Calculated properties

optB88-vdW//rev-vdW-DF2 gives the elementary step CH₂CH(O)CCH* + * → CHCCH(CH)O* + H* on Rh(100) (remark: not checked against measurements) a reaction energy relative to isolated adsorbed species, without coadsorbate interactions of 0.06 eV.